Computed values

(112) slab of tetragonal WSi2 with one Ta atom substituted at the W site 3.1 Å below its Si-terminated surface / RPBE on rescaled rev-vdW-DF2 geometries (remark: the same calculation in rev-vdW-DF2 missed its lab check on pure metals) / formation energy of substitutional Ta on the W site (referenced to the elemental solids): -0.08 eV / E_seg (vs. equivalent site 5.1 Å deep, negative when this site is preferred): -0.02 eV
reaction AlH3Cl* + Cu* → AlH2Cl* + CuH* on Cu(111) / harmonic transition-state theory on r2SCAN+rVV10//rev-vdW-DF2 (remark: the same calculation in rev-vdW-DF2 missed its lab check on barriers; the saddle is only one stage's, and another may be higher; DFT didn't follow the whole path) / lg(k_f/s⁻¹) at 200 °C, site-normalised, unit coverages: 12.0 / lg(k_f/s⁻¹) at 300 °C, site-normalised, unit coverages: 12.2 / lg(k_f/s⁻¹) at 400 °C, site-normalised, unit coverages: 12.4 / log10 of the backward rate constant in site⁻¹ s⁻¹ at 300 °C and unit coverages: 12.5
Sc-substituted beta-Ga2O3 (C2/m, Ga-site fraction 1.67%, dopant concentration 6.3×10²⁰ cm⁻³), periodic array of neutral dopants, site beside 6 O, at the undoped r2SCAN lattice, no spin-orbit coupling / LAK on r2SCAN geometries (remark: not checked against measurements) / conduction-band velocity normalised to the undoped value, after correction for supercell folding, at the energy to which one electron per dopant would fill the band: 0.99 / Bloch spectral weight of the unfolded CB where E_F would lie if each dopant donated one electron: 98 % / relative Sc weight in conduction-band states at the one-electron-per-dopant filling level: 0.3 % / projected weight of the undoped conduction band on the atom to be replaced, at the level one electron per dopant would reach: 0.9 %
reaction Mo(CH3C(CH2)(CH3)N)((CH3)3CN)* → Mo((CH3)3CN)* + CH3C(CH2)(CH3)N* on Si-terminated tetragonal MoSi2(112) / RPBE//rev-vdW-DF2 (remark: this method puts whole depositions too far uphill; the surface itself rearranges) / Δ_rE for separately adsorbed species: 0.12 eV